formula; system; functional; remark; result
polar orthorhombic (Pca21) Hf0.25Zr0.75O2 with Y on 6.25% of the cation sites and compensating vacancies on 1.56% of the O sites; stress-free, one quasi-random Zr23Hf7Y2O63 cell, single domain, axis 1 the long one and 3 along the polarization as counted from fluorite; r2SCAN; not checked against measurements; "piezoelectric charge coefficient (d33) -1.7 pm/V; piezoelectric charge coefficient (d31) -2.8 pm/V; piezoelectric charge coefficient (d32) -2.8 pm/V; piezoelectric charge coefficient (d15) -3.2 pm/V; piezoelectric charge coefficient (d24) 8.1 pm/V; effective piezoelectric coefficient d33,f of a clamped film along c -3.43 pm/V"
polar orthorhombic (Pca21) ZrO2 with Ge on 3.12% of the cation sites and Ce on 3.12% of the cation sites; stress-free, one quasi-random Zr30GeCeO64 cell, single domain, axis 1 the long one and 3 along the polarization as counted from fluorite; PBEsol; not checked against measurements; "piezoelectric charge coefficient (d33) -2.7 pm/V; piezoelectric charge coefficient (d31) -3.0 pm/V; piezoelectric charge coefficient (d32) -3.1 pm/V; piezoelectric charge coefficient (d15) -3.3 pm/V; piezoelectric charge coefficient (d24) 11.2 pm/V; effective piezoelectric coefficient d33,f of a clamped film along c -4.61 pm/V"
polar Pca2₁ Hf0.5Zr0.5O2 with cation-site Al and anion-site F fractions of 6.25% and 3.12% respectively; fully relaxed, one Hf15Zr15Al2O62F2 special quasirandom structure (SQS), single-domain, x_1 along the long axis and x_3 along P, with P referenced to fluorite; r2SCAN; not checked against measurements; "piezoelectric charge coefficient (d33) -1.5 pm/V; piezoelectric charge coefficient (d31) -6.8 pm/V; piezoelectric charge coefficient (d32) -1.8 pm/V; piezoelectric charge coefficient (d15) -6.7 pm/V; piezoelectric charge coefficient (d24) 6.7 pm/V; effective piezoelectric coefficient d33,f of a clamped film along c -3.70 pm/V"
polar Pca2₁ phase of Hf0.25Zr0.75O2 with 6.25 cat.% Si; fully relaxed, one Zr23Hf7Si2O64 special quasirandom structure (SQS), single-domain, x_1 along the long axis and x_3 along P, with P referenced to fluorite; r2SCAN; "not checked against measurements; a more distorted form of the stress-free polar phase is lower; uncertain, as one strain is very soft"; "piezoelectric charge coefficient (d33) -4.0 pm/V; piezoelectric charge coefficient (d31) -8.4 pm/V; piezoelectric charge coefficient (d32) -0.5 pm/V; piezoelectric charge coefficient (d15) -15.2 pm/V; piezoelectric charge coefficient (d24) 11.6 pm/V"
Hf0.5Zr0.5O2 in the polar orthorhombic Pca2_1 structure with Gd replacing 12.5% and Si replacing 6.25% of the cations, charge-balanced by vacancies on 3.12% of the O sites; fully relaxed, one Hf13Zr13Gd4Si2O62 special quasirandom structure (SQS), single-domain, x_1 along the long axis and x_3 along P, with P referenced to fluorite; LDA; "not checked against measurements; a more distorted form of the stress-free polar phase is lower"; "piezoelectric charge coefficient (d33) -3.5 pm/V; piezoelectric charge coefficient (d31) 3.8 pm/V; piezoelectric charge coefficient (d32) -2.3 pm/V; piezoelectric charge coefficient (d15) 1.9 pm/V; piezoelectric charge coefficient (d24) 13.9 pm/V; effective piezoelectric coefficient d33,f of a clamped film along c -3.10 pm/V"
polar o-phase HfO2 (Pca2_1) doped with Ca on 3.12% of cation sites, with 1.56% of the O sites vacant for charge compensation and a further 3.12% vacant uncompensated; fully relaxed, one Hf31CaO61 special quasirandom structure (SQS), single-domain, x_1 along the long axis and x_3 along P, with P referenced to fluorite; PBEsol; not checked against measurements; "piezoelectric charge coefficient (d33) -2.7 pm/V; piezoelectric charge coefficient (d31) -1.7 pm/V; piezoelectric charge coefficient (d32) -1.9 pm/V; piezoelectric charge coefficient (d15) -2.2 pm/V; piezoelectric charge coefficient (d24) 7.1 pm/V; effective piezoelectric coefficient d33,f of a clamped film along c -3.95 pm/V"
polar o-phase Hf0.5Zr0.5O2 (Pca2_1) doped with Ca on 3.12% of cation sites, with 1.56% of the O sites vacant for charge compensation and a further 1.56% vacant uncompensated; fully relaxed, one Zr16Hf15CaO62 special quasirandom structure (SQS), single-domain, x_1 along the long axis and x_3 along P, with P referenced to fluorite; r2SCAN+rVV10; not checked against measurements; "piezoelectric charge coefficient (d33) -1.8 pm/V; piezoelectric charge coefficient (d31) -1.4 pm/V; piezoelectric charge coefficient (d32) -2.2 pm/V; piezoelectric charge coefficient (d15) -0.4 pm/V; piezoelectric charge coefficient (d24) 9.3 pm/V; effective piezoelectric coefficient d33,f of a clamped film along c -2.97 pm/V"
wurtzite Zn0.67Mg0.33O:Ga with 8.33% cation-site substitution and 4.17% of cation sites vacant for charge compensation; zero stress, single Zn26Mg16Ga4O48 SQS, monodomain state; PBEsol; the same calculation in r2SCAN+rVV10 missed its lab check; "piezoelectric charge coefficient (d33) 25.1 pm/V; piezoelectric charge coefficient (d31) -10.1 pm/V; piezoelectric charge coefficient (d15) -11.1 pm/V; effective piezoelectric coefficient d33,f of a clamped film along c 11.93 pm/V"
wurtzite Zn0.67Mg0.33O:Ge with 4.17% cation-site substitution and 4.17% of cation sites vacant for charge compensation; zero stress, single Zn28Mg16Ge2O48 SQS, monodomain state; r2SCAN; the same calculation in r2SCAN+rVV10 missed its lab check; "piezoelectric charge coefficient (d33) 17.6 pm/V; piezoelectric charge coefficient (d31) -7.2 pm/V; piezoelectric charge coefficient (d15) -9.9 pm/V; effective piezoelectric coefficient d33,f of a clamped film along c 9.52 pm/V"